{"formula": "LiTaIrIn", "sg": "F-43m", "case": "in the LiTaIrAl lattice", "xc": "PBEsol", "calculated lowest direct band-gap energy E_dir [eV]": 1.497}
{"formula": "Al2WO6", "sg": "P-31m", "xc": "TASK", "calculated lowest direct band-gap energy E_dir [eV]": 3.764}